1. ordered HfTa0.5Nb0.5Si0.5Ge0.5 in C2/c, monoclinic: WC (remark: doubtful: it includes the strain energy of another functional's geometry) mixing energy relative to Hf2TaNbGe2 and Hf2TaNbSi2 in the Immm structure 0.397 meV/atom